Calculated properties

SrMnTeO₆ in P312 / MS-PBEl / E_f -1.88 eV atom⁻¹
Y₂Al₃ in Cmcm, lattice parameters set to Y₂Ga₃ values / PET-OMat-S (machine-learned potential) / bulk modulus B_0 73 GPa
La2Pd4In3Si in P-4m2 / MS-PBEl / theoretical band-gap energy 0.00 eV
CoAuAgSn2 in P3m1, spins alternating (10-11) planes / DFT (r2SCAN) (remark: doubtful: it includes the strain energy of another functional's geometry) / energy relative to the ferromagnetically initialized state 15.93 meV per Co atom